First-principles data

orthorhombic cesium lead bromide by r2SCAN meta-GGA -> elastic stiffness coefficient c33 20.5 GPa, elastic stiffness coefficient c44 5.9 GPa, elastic stiffness coefficient c66 6.9 GPa
akimotoite (MgSiO3) (R-3) by HSE06 hybrid DFT -> elastic stiffness coefficient c33 375 GPa, elastic stiffness coefficient c44 106 GPa, elastic stiffness coefficient c66 156 GPa [observed: C33 382 GPa (ilmenite, single crystal), C44 106 GPa (ilmenite, single crystal), C66 152 GPa (ilmenite, single crystal)]